DFT results

In5GaP6 [P-4m2], -1% uniaxial strain along [001] / DFT-PBEsol / strain energy: 0.554 meV atom⁻¹ / uniaxial stress σ (positive in tension): -0.629 GPa
PdNi3SiGe3 [Pm], +3.6% uniaxial strain along [100], other dimensions held / MACE-MPA-0 (machine-learned potential) / strain energy: 10.64 meV atom⁻¹ / uniaxial stress σ (positive in tension): 6.459 GPa
tetragonal barium metatitanate, biaxially strained by +1.5% in the (001) plane, cell otherwise fixed / rigid-ion Morse (force field) (remark: doubtful) / strain energy: 6.113 meV atom⁻¹ / mean in-plane stress (negative in compression): 4.890 GPa
Ba2ZrTiO6 [Fm-3m, no. 225], +1% (001) biaxial strain / rigid-ion Morse (force field) / strain energy: 2.231 meV atom⁻¹ / mean in-plane stress (negative in compression): 2.560 GPa
Pt2Si3 [P6_3/mmc, no. 194], +1.6% (0001) biaxial strain / MACE-MPA-0 (machine-learned potential) / strain energy: 6.826 meV atom⁻¹ / mean in-plane stress (negative in compression): 4.180 GPa
In2O3 [R-3], +5.4% shear strain between [0001] and [11-20] / MACE-MPA-0 (machine-learned potential) / strain energy: 5.746 meV atom⁻¹ / stress in shear: 2.421 GPa
MnTe [P63/mmc], +2% uniaxial strain along [11-20], other dimensions held / MACE-MPA-0 (machine-learned potential) (remark: not the ground state) / strain energy: 1.993 meV atom⁻¹ / uniaxial stress σ (positive in tension): 1.323 GPa
Al3PAs2 [Imm2, no. 44], uniaxial strain ∥ [100]: +2% / DFT-PBE / strain energy: 2.998 meV atom⁻¹ / uniaxial stress σ (positive in tension): 2.135 GPa